Within PET-OMat-S (machine-learned potential), ordered Ga0.8Al0.2As in I-4 (biaxial ε∥ = -1.6%, (001) plane) is found to have an energy relative to the unstrained structure of 4.144 meV/atom and a mean in-plane stress σ∥ (positive = tensile) of -1.752 GPa. ordered CdSe0.5Te0.5 in P3m1 (biaxial ε∥ = +1.5%, (0001) plane) was studied in DFT (PBEsol), where its cell parameter a equals 4.500 Å, its unit-cell parameter c equals 7.165 Å, its mass per unit volume equals 5.701 g/cm^3, its avg. NN distance rNN equals 2.688 Å, its minimum first-shell coordination distance d_min of Se equals 2.637 Å and its d_max from Se to its first coordination shell equals 2.698 Å.